First-principles data

When KCl(100) on top of SrAgP(10-14) is calculated with r²SCAN+rVV10 with HSE06 band edges, the valence band offset of KCl with respect to SrAgP is -5.61 eV and the conduction band offset of KCl with respect to SrAgP is 0.0366 eV.

We ran r²SCAN+rVV10 on a film of Ru(10-10) on MoO3(100) and found that its shortest interfacial contact distance is 1.89 Å and its interface dipole is -1.79 eV.

We ran r²SCAN on the PZr3 (2 1 1) surface (P42/n) and found that its work function is 3.79 eV.

We ran r²SCAN+rVV10 on a film of RbF(100) on SrTiO3(110), fit 3 and found that its ideal work of separation (W_sep) is 0.565 J/m2, its shortest interfacial contact distance is 1.99 Å and its interface dipole is -2.63 eV.

We ran r²SCAN on OTaTi3 (Pm-3m) (partner: Mg(0001)) and found that its r²SCAN adhesion energy per unit area on magnesium (0001) is 2.52 J/m2 and its wetting ratio Wad/2γ with Mg(0001) (r²SCAN) is 2.06.

We ran r²SCAN+rVV10 with HSE06 band edges on MgBr2(0001) on top of LaSeF(10-12), fit 2 and found that its valence band offset of MgBr2 with respect to LaSeF is -2.89 eV and its conduction band offset of MgBr2 with respect to LaSeF is 0.123 eV.

We ran r²SCAN+rVV10 with HSE06 band edges on a Gd2BiO2(001)/CaS(100) stack, fit 2 (remark: this method failed a lab check: a barrier's change between two metals on one substrate; 4f levels left out) and found that its barrier height ΦBn is 2.31 eV and its barrier height ΦBp is 1.08 eV.

When a film of Ga(111) on In4Sn3O12(100) is calculated with r²SCAN+rVV10, the shortest interfacial contact distance is 1.90 Å and the interface dipole is -0.283 eV.

We ran r²SCAN on the CdHg4O16PbSn3Zn3 (0 0 1) surface (P2) (remark: may be polar) and found that its specific surface energy is 0.96 J/m2.

When P63/mmc Hf(0001) on P63/mmc Ta2AlC(0001), fit 2 is calculated with r²SCAN+rVV10, the ideal work of separation (W_sep) is 4.72 J/m2, the shortest interfacial contact distance is 2.78 Å and the work function difference (Hf minus Ta2AlC) is -0.529 eV.

When Al2GaInN4 (Pmn21) is calculated with r²SCAN+rVV10, the E_f is -1.03 eV/atom.

We ran r²SCAN+rVV10 with HSE06 band edges on Cu2O(110) on top of As2S3(010) and found that its valence band offset of Cu2O with respect to As2S3 is 1.31 eV and its conduction band offset of Cu2O with respect to As2S3 is 0.560 eV.